Q: What does HSE06 on r2SCAN+rVV10 geometries give for a free-standing (110) film of 4 cation layers cut from rutile (P42/mnm) TiO2 (2×1 cell, with 2 × (O replaced by NH) on each face per 38 Å² cell) (remark: this method missed its lab check; sensitive to the arrangement of H; the k-mesh can miss a band edge)?
A: The ionisation energy (from the bulk band edge, mean of both faces) is 6.50 eV.

Q: What does one-shot HSE06 on r2SCAN+rVV10 orbitals and geometries give for an unsupported 12-cation-layer (011) slab cleaved from ferroelectric o-Hf$_{0.5}$Zr$_{0.5}$O$_{2}$ (Pca21) (polar along c, Hf and Zr ordered in alternate layers, positive face carrying 1 extra OH⁻ and negative face 1 extra H⁺ per 37 Å²) (remark: this method missed its lab check; sensitive to the arrangement of H; the k-mesh can miss a band edge)?
A: The ionisation energy (from the bulk band edge, polarization's positive face) is 8.21 eV and the ionisation energy (from the bulk band edge, polarization's negative face) is 6.82 eV.

Task: estimate the r2SCAN+rVV10 result for a free-standing (001) film of 4 cation layers cut from polar orthorhombic (Pca21) HfO2 (polar axis c, with 2 × (O replaced by 2 F) on each face per 26 Å² cell, faces named by its polarization as cut) (remark: not checked against measurements; the film left that phase as it relaxed, and what it became depends on the search; the k-mesh can miss a band edge).
Answer: ionisation energy (polarization's positive face) 7.78 eV, ionisation energy (polarization's negative face) 7.77 eV, electron affinity (polarization's positive face) 2.85 eV, electron affinity (polarization's negative face) 2.84 eV and calculated band gap (counting any surface states) 4.93 eV

Q: What does HSE06 on r2SCAN+rVV10 geometries give for a free-standing (111) film of 2 cation layers cut from polar orthorhombic (Pca21) ZrO2 (polar axis c, with 4 H2O taken up on each face per 46 Å² cell) (remark: not checked against measurements; some molecules are loosely bound and turn easily; sensitive to the arrangement of H; the k-mesh can miss a band edge)?
A: The ionisation energy (polarization's positive face) is 6.49 eV, the ionisation energy (polarization's negative face) is 6.87 eV, the electron affinity (polarization's positive face) is 0.99 eV, the electron affinity (polarization's negative face) is 1.36 eV and the calculated band gap (counting any surface states) is 5.51 eV.

Q: What does r2SCAN+rVV10 give for a free-standing (01-11) film of 6 cation layers cut from hexagonal (P-3m1) La2O3 (indexed on a 3.9 × 3.9 × 6.1 Å cell, bare) (remark: not checked against measurements; the k-mesh can miss a band edge)?
A: The ionisation energy (mean of both faces) is 5.06 eV, the electron affinity (mean of both faces) is 1.18 eV and the calculated band gap (counting any surface states) is 3.88 eV.

Q: What does one-shot HSE06 on r2SCAN+rVV10 orbitals and geometries give for a free-standing (11-20) film of 10 cation layers cut from wurtzite (P63mc) ZnO (at -2% biaxial strain, bare) (remark: not checked against measurements; the k-mesh can miss a band edge)?
A: The ionisation energy (mean of both faces) is 7.26 eV, the electron affinity (mean of both faces) is 4.46 eV and the calculated band gap (counting any surface states) is 2.80 eV.

Q: What does one-shot HSE06 on r2SCAN+rVV10 orbitals and geometries give for a free-standing HfO$_{2}$ slab (parent phase: monoclinic P21/c, orientation: ($\bar{1}$11), cation layers: 6) (Be-doped in the first subsurface cation layer, 1 Be on Hf sites and 1 oxygen vacancy per 44 Å², unpassivated) (remark: not checked against measurements; the k-mesh can miss a band edge)?
A: The ionisation energy (face near the dopants) is 7.58 eV, the ionisation energy (far face) is 7.59 eV, the electron affinity (face near the dopants) is 2.36 eV, the electron affinity (far face) is 2.38 eV and the calculated band gap (counting any surface states) is 5.21 eV.

Q: What does r2SCAN+rVV10 give for a t-Hf$_{0.5}$Zr$_{0.5}$O$_{2}$ (101) slab in vacuum (P42/nmc, 6 cation layers) (indexed on a 3.6 × 3.6 × 5.2 Å cell, Hf and Zr in alternate planes, bare, doped with 1 Si for Hf per 45 Å² cell, dopants in the outermost cation layer) (remark: not checked against measurements; the doped film is only metastable; the k-mesh can miss a band edge)?
A: The ionisation energy (face near the dopants) is 7.45 eV, the ionisation energy (far face) is 6.59 eV, the electron affinity (face near the dopants) is 3.68 eV, the electron affinity (far face) is 2.82 eV and the calculated band gap (counting any surface states) is 3.77 eV.